Calculations on B substituting for Si (site 2 of 2) in LuSi2NbO8 (I-4m2) (1 in 6) with GGA-PBEsol yield a lattice constant a of 6.574 Å, a lattice parameter c of 5.866 Å, an average of the 4 shortest interatomic distances from the doping site of 1.506 Å and a lattice volume change on a per-atom basis of -1.566 %. Calculations on ordered WSe₁.₅Te₀.₅ (Pmc2₁) with PBE+D3(BJ) yield a bulk modulus B of 54 GPa.